DFT-r2SCAN run on BaIr2Si2 (space group I4/mmm) finished: formation energy = -0.90 eV per atom
DFT-r2SCAN run on Fe2RhAl3 (space group C2/m, #12) finished: formation energy = -0.51 eV per atom